DFT results

Sr3CuGa2 (Pnma) by DFT (r2SCAN) → plasma frequency ω_p 2.13 eV, Fermi velocity v_F (rms) 2.69 ×10⁵ m/s, electrical resistivity times electron MFP 32.9 ×10⁻¹⁶ Ω m², lowest plasma frequency ω_p 1.15 eV, Drude plasma energy (maximum over directions) 3.28 eV, figure of merit ρλ along the optimal transport axis 15.4 ×10⁻¹⁶ Ω m²
YAuSi (P6_3/mmc) by DFT (r2SCAN) → plasma frequency ω_p 3.58 eV, Fermi velocity v_F (rms) 4.66 ×10⁵ m/s, electrical resistivity times electron MFP 21.1 ×10⁻¹⁶ Ω m², lowest plasma frequency ω_p 3.05 eV, Drude plasma energy (maximum over directions) 3.81 eV, figure of merit ρλ along the optimal transport axis 20.5 ×10⁻¹⁶ Ω m²
CaY5Pd6 (Immm) by DFT (r2SCAN) → plasma frequency ω_p 5.25 eV, Fermi velocity v_F (rms) 6.52 ×10⁵ m/s, electrical resistivity times electron MFP 12.1 ×10⁻¹⁶ Ω m², lowest plasma frequency ω_p 4.90 eV, Drude plasma energy (maximum over directions) 5.69 eV, figure of merit ρλ along the optimal transport axis 10.5 ×10⁻¹⁶ Ω m²
Sr2Ag7Al12 (P-6) by DFT (r2SCAN) → plasma frequency ω_p 3.72 eV, Fermi velocity v_F (rms) 5.39 ×10⁵ m/s, electrical resistivity times electron MFP 20.9 ×10⁻¹⁶ Ω m², lowest plasma frequency ω_p 3.05 eV, Drude plasma energy (maximum over directions) 4.78 eV, figure of merit ρλ along the optimal transport axis 12.9 ×10⁻¹⁶ Ω m²
Ba6Sn2NS (Fm-3m) by r²SCAN+rVV10 → plasma frequency ω_p 1.83 eV, Fermi velocity v_F (rms) 2.38 ×10⁵ m/s, electrical resistivity times electron MFP 40.6 ×10⁻¹⁶ Ω m², transport spin polarisation -8 %
HfV2B4 (Immm) by DFT (r2SCAN) → plasma frequency ω_p 3.21 eV, Fermi velocity v_F (rms) 4.55 ×10⁵ m/s, electrical resistivity times electron MFP 23.4 ×10⁻¹⁶ Ω m², lowest plasma frequency ω_p 2.98 eV, Drude plasma energy (maximum over directions) 3.49 eV, figure of merit ρλ along the optimal transport axis 19.3 ×10⁻¹⁶ Ω m²
Ti2MnIr2AuGa2 (Pmm2) by DFT (r2SCAN) → plasma frequency ω_p 2.07 eV, Fermi velocity v_F (rms) 3.37 ×10⁵ m/s, electrical resistivity times electron MFP 39.9 ×10⁻¹⁶ Ω m², lowest plasma frequency ω_p 1.37 eV, Drude plasma energy (maximum over directions) 2.69 eV, figure of merit ρλ along the optimal transport axis 23.4 ×10⁻¹⁶ Ω m²
Ti2Pt2Cu (P4/mbm) by DFT (r2SCAN) → plasma frequency ω_p 3.63 eV, Fermi velocity v_F (rms) 3.59 ×10⁵ m/s, electrical resistivity times electron MFP 14.9 ×10⁻¹⁶ Ω m², lowest plasma frequency ω_p 3.04 eV, Drude plasma energy (maximum over directions) 4.58 eV, figure of merit ρλ along the optimal transport axis 9.56 ×10⁻¹⁶ Ω m²
Hf4Ni3P8 (P-4m2) by DFT (r2SCAN) → plasma frequency ω_p 4.02 eV, Fermi velocity v_F (rms) 5.91 ×10⁵ m/s, electrical resistivity times electron MFP 19.4 ×10⁻¹⁶ Ω m², lowest plasma frequency ω_p 1.75 eV, Drude plasma energy (maximum over directions) 4.77 eV, figure of merit ρλ along the optimal transport axis 14.1 ×10⁻¹⁶ Ω m²
Mg2PdPt (I4/mmm) by DFT (r2SCAN) → plasma frequency ω_p 6.90 eV, Fermi velocity v_F (rms) 11.2 ×10⁵ m/s, electrical resistivity times electron MFP 12.2 ×10⁻¹⁶ Ω m², lowest plasma frequency ω_p 6.33 eV, Drude plasma energy (maximum over directions) 7.91 eV, figure of merit ρλ along the optimal transport axis 9.22 ×10⁻¹⁶ Ω m²
Sr8Ir2In (C2/m) by DFT (r2SCAN) → plasma frequency ω_p 2.06 eV, Fermi velocity v_F (rms) 2.80 ×10⁵ m/s, electrical resistivity times electron MFP 35.6 ×10⁻¹⁶ Ω m², lowest plasma frequency ω_p 1.92 eV, Drude plasma energy (maximum over directions) 2.23 eV, figure of merit ρλ along the optimal transport axis 31.2 ×10⁻¹⁶ Ω m²
LuAlSi (Cmcm) by DFT (r2SCAN) → plasma frequency ω_p 4.50 eV, Fermi velocity v_F (rms) 7.37 ×10⁵ m/s, electrical resistivity times electron MFP 18.8 ×10⁻¹⁶ Ω m², lowest plasma frequency ω_p 3.39 eV, Drude plasma energy (maximum over directions) 5.31 eV, figure of merit ρλ along the optimal transport axis 12.9 ×10⁻¹⁶ Ω m²